Simulation summary

r2SCAN predicts that CaVSeO6 (P-31c) has a V 3d PDOS per atom integrated over occupied states of 2.9, a V 3d-band center vs. VBM (occupied states) of -3.72 eV, a Se 4p PDOS per atom integrated over occupied states of 1.4, a Se 4p-band center vs. VBM (occupied states) of -7.91 eV, an O 2p PDOS per atom integrated over occupied states of 4.8 and an O 2p-band center vs. VBM (occupied states) of -4.11 eV.
r2SCAN+rVV10 predicts that monoclinic Rb2ThCl6 (P21/c, #14) has a Rb 4p PDOS per atom integrated over occupied states of 6.0, a Rb 4p-band center vs. VBM (occupied states) of -8.11 eV, a Th 6d PDOS per atom integrated over occupied states of 2.1, a Th 5f PDOS per atom integrated over occupied states of 0.6, a Th 5f-band center vs. VBM (occupied states) of -0.51 eV and a Cl 3p PDOS per atom integrated over occupied states of 5.5.
r2SCAN gives monoclinic La2RhAg2 (C2/m, #12) an Ag 4d PDOS per atom integrated over occupied states of 9.7 and a centre of gravity of the occupied Ag 4d states with respect to the Fermi energy of -5.06 eV.
r2SCAN+rVV10 predicts that Ba6PTe2I3 (C2/m) has a Te 5p PDOS per atom integrated over occupied states of 5.4, a centre of gravity of the occupied Te 5p states with respect to the Fermi energy of -3.55 eV, an I 5p PDOS per atom integrated over occupied states of 5.7 and a centre of gravity of the occupied I 5p states with respect to the Fermi energy of -5.50 eV.
r2SCAN predicts that monoclinic Pd8CuAs2 (Cm, #8) has an As 4p PDOS per atom integrated over occupied states of 3.3 and a centre of gravity of the occupied As 4p states with respect to the Fermi energy of -5.06 eV.
r2SCAN+rVV10 gives orthorhombic (H3O)NO3 (Pna21, #33) a N 2p PDOS per atom integrated over occupied states of 1.8, a N 2p-band center vs. VBM (occupied states) of -7.25 eV, a H 1s PDOS per atom integrated over occupied states of 0.4, a H 1s-band center vs. VBM (occupied states) of -7.96 eV, an O 2p PDOS per atom integrated over occupied states of 4.6 and an O 2p-band center vs. VBM (occupied states) of -3.45 eV.
r2SCAN predicts that tetragonal La2Rh4PdGe3 (P-4m2, #115) has a Pd 4d PDOS per atom integrated over occupied states of 9.3, a centre of gravity of the occupied Pd 4d states with respect to the Fermi energy of -3.02 eV, a Ge 4s PDOS per atom integrated over occupied states of 1.4, a centre of gravity of the occupied Ge 4s states with respect to the Fermi energy of -9.21 eV, a Ge 4p PDOS per atom integrated over occupied states of 2.7 and a centre of gravity of the occupied Ge 4p states with respect to the Fermi energy of -3.53 eV.
r2SCAN gives Ca4SiN4 (P-1) a Si 3p PDOS per atom integrated over occupied states of 1.1, a Si 3p-band center vs. VBM (occupied states) of -3.30 eV, a N 2p PDOS per atom integrated over occupied states of 4.7 and a N 2p-band center vs. VBM (occupied states) of -1.67 eV.
r2SCAN+rVV10 gives Tl3YBi2Se6 (C2/m) a Tl 6s PDOS per atom integrated over occupied states of 1.9, a Tl 6s-band center vs. VBM (occupied states) of -4.68 eV, a Tl 6p PDOS per atom integrated over occupied states of 1.0, an Y 4d PDOS per atom integrated over occupied states of 1.7, a Bi 6s PDOS per atom integrated over occupied states of 2.0 and a Bi 6s-band center vs. VBM (occupied states) of -10.42 eV.
r2SCAN gives cubic FeZn7 (Fm-3m, #225) a Fe 3d PDOS per atom integrated over occupied states of 7.0, a centre of gravity of the occupied Fe 3d states with respect to the Fermi energy of -2.83 eV, a Zn 3d PDOS per atom integrated over occupied states of 10 and a centre of gravity of the occupied Zn 3d states with respect to the Fermi energy of -8.05 eV.
r2SCAN gives Ni15Zn4Ga (P4/mmm) a Ga 4p PDOS per atom integrated over occupied states of 2.6 and a centre of gravity of the occupied Ga 4p states with respect to the Fermi energy of -4.35 eV.
r2SCAN+rVV10 gives rhombohedral Cs3Ac3USe8 (R-3m, #166) a Cs 5p PDOS per atom integrated over occupied states of 6.0, a Cs 5p-band center vs. VBM (occupied states) of -8.60 eV, an Ac 6d PDOS per atom integrated over occupied states of 1.7, an Ac 5f PDOS per atom integrated over occupied states of 0.4, an Ac 5f-band center vs. VBM (occupied states) of -2.58 eV and a U 6d PDOS per atom integrated over occupied states of 2.3.
r2SCAN predicts that hexagonal K4Er(P3O9)2Cl·3H2O (P63/m, #176) has a K 3p PDOS per atom integrated over occupied states of 6.0, a K 3p-band center vs. VBM (occupied states) of -10.98 eV, an Er 5d PDOS per atom integrated over occupied states of 1.1, an Er 5d-band center vs. VBM (occupied states) of -3.93 eV, a H 1s PDOS per atom integrated over occupied states of 0.4 and a H 1s-band center vs. VBM (occupied states) of -6.76 eV.
r2SCAN gives Sr3N2 (C2/m) a N 2p PDOS per atom integrated over occupied states of 4.8 and a N 2p-band center vs. VBM (occupied states) of -0.80 eV.
r2SCAN predicts that tetragonal Zr2NbAl2 (P4/mbm, #127) has a Zr 4d PDOS per atom integrated over occupied states of 3.1, a centre of gravity of the occupied Zr 4d states with respect to the Fermi energy of -1.39 eV, a Nb 4d PDOS per atom integrated over occupied states of 4.1, a centre of gravity of the occupied Nb 4d states with respect to the Fermi energy of -1.24 eV, an Al 3p PDOS per atom integrated over occupied states of 2.3 and a centre of gravity of the occupied Al 3p states with respect to the Fermi energy of -1.94 eV.
r2SCAN predicts that Am4S7 (P-42m) has an Am 6d PDOS per atom integrated over occupied states of 2.0, an Am 5f PDOS per atom integrated over occupied states of 6.4, a centre of gravity of the occupied Am 5f states with respect to the Fermi energy of -0.80 eV, a S 3p PDOS per atom integrated over occupied states of 4.3 and a centre of gravity of the occupied S 3p states with respect to the Fermi energy of -2.93 eV.